Calculated properties

Mg2AsP7 (space group P1, triclinic)
functional: hybrid DFT (HSE06)
mean distance from As to its 2 nearest neighbours: 2.292 Å

BaAs3 (space group C2/m, monoclinic)
functional: DFT (r2SCAN)
mean distance from As to its 2 nearest neighbours: 2.461 Å

K4AuCuAs2 (space group C2/m, monoclinic)
functional: DFT (r2SCAN)
mean distance from As to its 2 nearest neighbours: 2.420 Å

Ba4Cd2As3P (space group Cm, monoclinic)
functional: hybrid DFT (HSE06)
mean distance from As to its 2 nearest neighbours: 2.764 Å
mean distance from P to its 2 nearest neighbours: 2.686 Å

Rb6Tl3AsP2 (space group C2, monoclinic)
functional: DFT (r2SCAN)
mean distance from As to its 2 nearest neighbours: 2.805 Å
mean distance from P to its 2 nearest neighbours: 2.696 Å

Ca4As7P (space group Cm, monoclinic)
functional: DFT (r2SCAN)
mean distance from As to its 2 nearest neighbours: 2.493 Å
mean distance from P to its 2 nearest neighbours: 2.417 Å

Ba2In2AsP (space group Pmn2_1, orthorhombic)
functional: DFT (r2SCAN)
mean distance from As to its 2 nearest neighbours: 2.759 Å